With DFT (PBEsol), we obtain for Ga₃As₂Sb (#156) (constrained to the In₃As₂Sb lattice) a ⟨d_NN⟩ of 2.646 angstrom and a mean distance between the gallium site and the 4 closest atoms of 2.702 angstrom.